With HSE06 with spin-orbit coupling where it matters, at 300 K, we obtain for CuAlSi2P4 (space group #82) a density-of-states mass of the holes in HSE06 of 0.96 mₑ.
With HSE06 with spin-orbit coupling where it matters, at 300 K, we obtain for MgCdBe2Te4 (space group I-42m) a density-of-states mass of the holes in HSE06 of 0.37 mₑ.